First-principles data

compound & space group & case & functional & remark & result \\
\hline
Cd₃S₂Se₄Zn₃ & Cm, #8 & Hg incorporated on the Zn sublattice (site 2 of 3), 1/9 substitution & GGA-PBEsol & - & ΔE_sub 1.03 eV \\
MnRh₂S₄ & I4₁/amd, #141 & - & PBEsol+SOC & - & calculated maximum gap around the Fermi energy 0.488 eV; calculated E_gap (HOMO-LUMO) 0.488 eV \\
Mo₂NbTa & P4/mmm, #123 & Hf incorporated on the Ta sublattice, 1/8 substitution & HSE & - & ΔE_sub 0.75 eV \\
Fe₁₄GaGe & Cmmm, #65 & neutral vacancy on the Fe sublattice (site 2 of 6), simulation box of 32 atoms & GGA-PBEsol & - & electronic DOS in a window of about ±0.4 eV centered on the Fermi energy 0.979 states/eV per atom; spin polarisation of the electronic states near the Fermi level -4.60 %; total spin moment per cell 57.49 μB; highest spin magnetic moment among all atomic sites 2.458 μB \\
AlN₂Ta & P3m1, #156 & - & r²SCAN & - & elastic stiffness constant C13 205.8 GPa; elastic stiffness constant C33 415.0 GPa; elastic stiffness constant C44 56.02 GPa; polycrystalline Poisson's ratio ν (Hill average) 0.338; longitudinal acoustic velocity (polycrystalline average) 6.146 km/s; polycrystalline shear wave velocity 3.041 km/s \\
GaMgNiRu & F4̄3m, #216 & neutral Ni-on-Ga antisite defect, simulation box of 32 atoms & GGA-PBEsol & - & electronic DOS in a window of about ±0.4 eV centered on the Fermi energy 0.600 states/eV per atom \\
ScPd2Ni & P4/mmm & neutral Pd-on-Ni antisite, 32-atom cell & GGA-PBEsol & doubtful & total spin moment per cell 1.962 μB \\
Cr₂MoN₆W₂Zr & P312, #149 & - & MACE-MPA-0 (machine-learned potential) & - & GH 107.8 GPa; Hill-averaged Young's modulus 289.1 GPa; elastic stiffness constant C11 426.4 GPa; elastic stiffness constant C12 198.8 GPa; elastic stiffness constant C13 217.3 GPa; elastic stiffness constant C33 665.1 GPa \\